Computed values

the study of a defect (r2SCAN, against HSE06's band edges) run on rhombohedral ordered Cd0.8Zn0.2S (R3m), bismuth replacing sulfur (BiS) finished: energy of formation of the defect with the Fermi energy at the gap centre, in the growth limit that favours it = 1.24 eV
the study of a defect (r2SCAN, against HSE06's band edges) run on monoclinic ordered In0.25Ga0.75N (Cm), silver replacing indium (AgIn) finished: energy of formation of the defect with the Fermi energy at the gap centre, in the growth limit that favours it = 4.57 eV
the study of a defect (r2SCAN, against HSE06's band edges, with one trapped carrier's self-interaction removed) run on Cu2Nb8O21 (C2/m), interstitial Mg finished: energy of formation of the defect with the Fermi energy at the gap centre, in the growth limit that favours it = 2.36 eV, interstitial formation energy at mid-gap (elemental reference) = -2.81 eV
the study of a defect (r2SCAN, against HSE06's band edges, with one trapped carrier's self-interaction removed) run on wolframite-type scandium tantalate (P2/c), zirconium replacing tantalum (ZrTa) finished: energy of formation of the defect with the Fermi energy at the gap centre, in the growth limit that favours it = 0.05 eV, formation energy of the defect on its preferred site (Fermi level at midgap, most favourable chemical potentials) = 0.05 eV
the study of a defect (r2SCAN, against HSE06's band edges, with one trapped carrier's self-interaction removed) run on orthorhombic barium thulium oxide (BaTm2O4) (Cmcm), potassium replacing barium (KBa) finished: energy of formation of the defect with the Fermi energy at the gap centre, in the growth limit that favours it = -0.15 eV, formation energy of the defect on its preferred site (Fermi level at midgap, most favourable chemical potentials) = -0.15 eV
the study of a defect (r2SCAN+rVV10, against HSE06's band edges) run on zinc-blende magnesium selenide (F-43m), osmium replacing magnesium (OsMg) finished: energy of formation of the defect with the Fermi energy at the gap centre, in the growth limit that favours it = 3.92 eV
the study of a defect (r2SCAN, against HSE06's band edges) run on monoclinic ordered CuAlSe1.5S0.5 (C2), hydrogen interstitial (H_i) finished: energy of formation of the defect with the Fermi energy at the gap centre, in the growth limit that favours it = 1.73 eV
the study of a defect (r2SCAN+rVV10, against HSE06's band edges) run on monoclinic gallium telluride (C2/m), hydrogen interstitial (H_i) finished: energy of formation of the defect with the Fermi energy at the gap centre, in the growth limit that favours it = 1.67 eV
the study of a defect (r2SCAN, against HSE06's band edges, with one trapped carrier's self-interaction removed) run on wurtzite-derived Mg2PN3, lithium replacing magnesium (LiMg) finished: energy of formation of the defect with the Fermi energy at the gap centre, in the growth limit that favours it = -0.10 eV
the study of a defect (r2SCAN+rVV10, against HSE06's band edges) run on CuAu-I ordered InGaAs2 (P-4m2), V on Ga's site finished: energy of formation of the defect with the Fermi energy at the gap centre, in the growth limit that favours it = 1.10 eV
the study of a defect (r2SCAN, against HSE06's band edges) run on MgCdSi2P4 (I-4), As on Si's site finished: energy of formation of the defect with the Fermi energy at the gap centre, in the growth limit that favours it = 1.10 eV, formation energy of the defect on its preferred site (Fermi level at midgap, most favourable chemical potentials) = 1.10 eV
the study of a defect (r2SCAN, against HSE06's band edges) run on monoclinic barium bismuth oxide (Ba2Bi2O5) (P21/c), thallium replacing bismuth (TlBi) finished: energy of formation of the defect with the Fermi energy at the gap centre, in the growth limit that favours it = 0.60 eV
the study of a defect (r2SCAN, against HSE06's band edges) run on monoclinic Lu2O2(O2) (C2/m), magnesium interstitial (Mg_i) finished: energy of formation of the defect with the Fermi energy at the gap centre, in the growth limit that favours it = 2.79 eV, interstitial formation energy at mid-gap (elemental reference) = -3.16 eV
the study of a defect (r2SCAN+rVV10, against HSE06's band edges) run on MgCd4Se5 (I-4), interstitial Ni finished: energy of formation of the defect with the Fermi energy at the gap centre, in the growth limit that favours it = 1.32 eV, interstitial formation energy at mid-gap (elemental reference) = 1.32 eV
the study of a defect (r2SCAN, against HSE06's band edges) run on tetragonal ZnIn2GeN4 (I-42m), carbon replacing nitrogen (CN) finished: energy of formation of the defect with the Fermi energy at the gap centre, in the growth limit that favours it = 3.04 eV
the study of a defect (r2SCAN, against HSE06's band edges) run on monoclinic indium aluminum phosphide (InAl2P3) (Cc), silver interstitial (Ag_i) finished: energy of formation of the defect with the Fermi energy at the gap centre, in the growth limit that favours it = 1.80 eV, interstitial formation energy at mid-gap (elemental reference) = 1.80 eV
the study of a defect (r2SCAN, against HSE06's band edges) run on α-dibismuth trimolybdenum dodecaoxide, silver interstitial (Ag_i) finished: energy of formation of the defect with the Fermi energy at the gap centre, in the growth limit that favours it = -0.34 eV, interstitial formation energy at mid-gap (elemental reference) = -0.34 eV
the study of a defect (r2SCAN+rVV10, against HSE06's band edges) run on trigonal Bi4SiSe7 (P-3m1), hydrogen interstitial (H_i) finished: energy of formation of the defect with the Fermi energy at the gap centre, in the growth limit that favours it = -0.69 eV
the study of a defect (r2SCAN, against HSE06's band edges, with one trapped carrier's self-interaction removed) run on c-indium(III) oxide, calcium replacing indium (CaIn) finished: energy of formation of the defect with the Fermi energy at the gap centre, in the growth limit that favours it = 1.64 eV
the study of a defect (r2SCAN, against HSE06's band edges) run on Ag3PS4 (Pmn21), interstitial Li finished: energy of formation of the defect with the Fermi energy at the gap centre, in the growth limit that favours it = 0.93 eV, interstitial formation energy at mid-gap (elemental reference) = -1.31 eV
the study of a defect (r2SCAN, against HSE06's band edges) run on orthorhombic perovskite lanthanum gallate, hydrogen interstitial (H_i) finished: energy of formation of the defect with the Fermi energy at the gap centre, in the growth limit that favours it = 1.37 eV
the study of a defect (r2SCAN, against HSE06's band edges) run on orthorhombic yttrium tungstate, hydrogen interstitial (H_i) finished: energy of formation of the defect with the Fermi energy at the gap centre, in the growth limit that favours it = 0.85 eV
the study of a defect (r2SCAN, against HSE06's band edges) run on cubic silver tetracyanoborate (P-43m), hydrogen interstitial (H_i) finished: energy of formation of the defect with the Fermi energy at the gap centre, in the growth limit that favours it = 1.63 eV
the study of a defect (r2SCAN, against HSE06's band edges) run on Ag2HgGeSeS3 (Cm), Pd on Ag's site finished: energy of formation of the defect with the Fermi energy at the gap centre, in the growth limit that favours it = 1.06 eV
the study of a defect (r2SCAN+rVV10, against HSE06's band edges) run on trigonal NaLi2LaBi2 intermetallic (P-3m1), aluminum interstitial (Al_i) finished: energy of formation of the defect with the Fermi energy at the gap centre, in the growth limit that favours it = 2.59 eV, interstitial formation energy at mid-gap (elemental reference) = 2.59 eV
the study of a defect (r2SCAN, against HSE06's band edges, with one trapped carrier's self-interaction removed) run on Sc2Mo3O12 (Pbcn), interstitial Na finished: energy of formation of the defect with the Fermi energy at the gap centre, in the growth limit that favours it = -0.84 eV, interstitial formation energy at mid-gap (elemental reference) = -3.15 eV
the study of a defect (r2SCAN, against HSE06's band edges, with one trapped carrier's self-interaction removed) run on tetragonal ordered Ba0.75Sr0.25TiO3 (I4mm), indium replacing titanium (InTi) finished: energy of formation of the defect with the Fermi energy at the gap centre, in the growth limit that favours it = -0.08 eV
the study of a defect (r2SCAN, against HSE06's band edges) run on pure-silica zeolite A (SiO2), vanadium replacing silicon finished: energy of formation of the defect with the Fermi energy at the gap centre, in the growth limit that favours it = 1.24 eV
the study of a defect (r2SCAN, against HSE06's band edges) run on CaSi2B2O8 (Pnma), interstitial Br finished: energy of formation of the defect with the Fermi energy at the gap centre, in the growth limit that favours it = 4.90 eV, interstitial formation energy at mid-gap (elemental reference) = 3.82 eV
the study of a defect (r2SCAN, against HSE06's band edges) run on diamond cubic silicon, substitutional gallium impurity (GaSi) finished: energy of formation of the defect with the Fermi energy at the gap centre, in the growth limit that favours it = 0.57 eV
the study of a defect (r2SCAN, against HSE06's band edges) run on monoclinic lanthanum niobium oxide (LaNb7O12) (P21/c), copper interstitial (Cu_i) finished: energy of formation of the defect with the Fermi energy at the gap centre, in the growth limit that favours it = 2.33 eV, interstitial formation energy at mid-gap (elemental reference) = 2.33 eV
the study of a defect (r2SCAN+rVV10, against HSE06's band edges) run on Ag2CdSnSe3S (Cm), interstitial Ag finished: energy of formation of the defect with the Fermi energy at the gap centre, in the growth limit that favours it = 0.67 eV, interstitial formation energy at mid-gap (elemental reference) = 0.58 eV